r²SCAN gives V-phase AlSc2Si2 a volume of 17.3 Å³/atom.